Simulation summary

Ga2Ni3Ca2 (C2/m) by r²SCAN -> mean Bader charge (Ca) 1.33 e, mean Bader charge (Ni) -0.66 e, mean Bader charge (Ga) -0.34 e